Computed values

gaseous GaCl2(PH3), name: dichloro(phosphine)gallium / ωB97M-V//ωB97X-D3(BJ) (remark: not checked against measurements) / VIE 8.00 eV / adiabatic ionization potential 6.72 eV / vertical electron affinity 1.68 eV / adiabatic EA (anion relaxes to weakly associated fragments) 2.83 eV / vertical detachment energy of the anion (weakly bound fragments) 3.68 eV
gaseous In(NHMe)3, name: tris(methylamido)indium / ωB97M-V//ωB97X-D3(BJ) (remark: not checked against measurements) / VIE 8.13 eV / adiabatic ionization potential 7.54 eV / adiabatic electron affinity 0.53 eV / first VDE of the corresponding monoanion 1.32 eV
gaseous Sc(OH), name: hydroxoscandium / ωB97M-V//ωB97X-D3(BJ) (remark: not checked against measurements; unsure, as CCSD(T) disagrees; spin-contaminated; not a one-electron transition, so may not be a spectrum's first strong band) / VIE 6.15 eV
gaseous Si(SH)2, name: bis(sulfanyl)silicon / r2SCAN-D4//ωB97X-D3(BJ) (remark: not checked against measurements) / VIE 8.82 eV / adiabatic ionization potential 8.45 eV / vertical electron affinity 0.50 eV / adiabatic electron affinity 0.84 eV / first VDE of the corresponding monoanion 1.44 eV